Computed values

formula & space group & case & functional & minimum Br-W distance [Å] & Br offset from the closest perfect-lattice W position (a vacancy) [Å] & Br jump distance [Å] \\
\hline
W & Pm-3n, #223 & Br_i diffusion, highest-energy transition state of 3D migration, Br neighboring 5 W, host W off-site & r²SCAN & 2.22 & 1.35 & 2.53 \\